We ran r2SCAN on HSE06 geometries on a Zr-for-Ga substitution in gallium phosphide (charge -1, spin 1, about Td symmetry, nucleus: Ga with 4 P at 2.35 to 2.36 Å, 7.72 Å from the atom with the most spin, mean of 12 alike) and found that its net spin on the atom (in its Voronoi cell) is 0.003 electrons.
We ran HSE06 hybrid DFT on Hg on Si's site in zinc-blende SiGe in F-43m (an ordered alloy, charge 0, spin 1, about C3v symmetry, nucleus: Ge with 3 Si at 2.37 Å and 1 Hg at 2.49 Å, 4.23 Å from the atom with the most spin) (remark: the ground state is unsure) and found that its net spin on the atom (in its Voronoi cell) is 0.006 electrons, its net s spin on the atom (in its PAW sphere) is -0.003 electrons and its net d spin on the atom (in its PAW sphere) is 0.005 electrons.
We ran DD-PBE0 on HSE06 geometries on N on O's site next to Ti on Hf's site in monoclinic HfO2 in P21/c (charge +2, spin 1/2, on the O site with 3 Hf at a mean 2.08 Å, about C1 symmetry, nucleus: Hf with 7 O at 2.02 to 2.25 Å, 3.04 Å from the atom with the most spin) and found that its net spin on the atom (in its Voronoi cell) is 0.011 electrons.
We ran HSE06 hybrid DFT on a P-for-C substitution complexed with a Mg-for-Si substitution in 4H-silicon carbide (4H polytype, charge +1, spin 1, on the quasi-cubic site of C and the quasi-cubic site of Si, about Cs symmetry, nucleus: P with 3 Si at 2.14 to 2.16 Å and 1 Mg at 2.36 Å, part of the defect, 3.19 Å from the atom with the most spin) and found that its net spin on the atom (in its Voronoi cell) is 0.137 electrons, its net s spin on the atom (in its PAW sphere) is 0.014 electrons, its net p spin on the atom (in its PAW sphere) is 0.085 electrons and its net d spin on the atom (in its PAW sphere) is 0.003 electrons.
When a missing As atom complexed with a Si-for-As substitution in gallium arsenide (charge -1, spin 1/2, about C1 symmetry, nucleus: Ga with 4 As at 2.45 to 2.46 Å, 4.13 Å from the atom with the most spin) is calculated with HSE06 hybrid DFT (remark: this charge is never the stable one), the net spin on the atom (in its Voronoi cell) is 0.028 electrons, the net s spin on the atom (in its PAW sphere) is 0.009 electrons, the net p spin on the atom (in its PAW sphere) is 0.012 electrons and the net d spin on the atom (in its PAW sphere) is 0.003 electrons.
We ran DD-PBE0 on HSE06 geometries on interstitial Rh in β-Si3N4 in P63/m (charge 0, spin 1/2, about C1 symmetry, nucleus: Si with 4 N at 1.73 to 1.75 Å, 3.18 Å from the atom with the most spin) and found that its net spin on the atom (in its Voronoi cell) is 0.000 electrons.
We ran HSE06 hybrid DFT on Ga on Al's site next to Y on Al's site in α-Al2O3 in R-3c (charge +1, spin 1/2, about C1 symmetry, nucleus: Y with 8 O at 2.07 to 3.07 Å, part of the defect, 4.24 Å from the atom with the most spin) and found that its net spin on the atom (in its Voronoi cell) is 0.005 electrons, its net s spin on the atom (in its PAW sphere) is 0.001 electrons, its net p spin on the atom (in its PAW sphere) is 0.008 electrons, its net d spin on the atom (in its PAW sphere) is 0.005 electrons and its net f spin on the atom (in its PAW sphere) is 0.002 electrons.
When a Na interstitial defect complexed with an Au substitutional in silicon (charge -1, spin 1/2, about C1 symmetry, nucleus: Si with 4 Si at 2.35 to 2.36 Å, 3.83 Å from the atom with the most spin) is calculated with DD-PBE0 on HSE06 geometries, the net spin on the atom (in its Voronoi cell) is 0.027 electrons.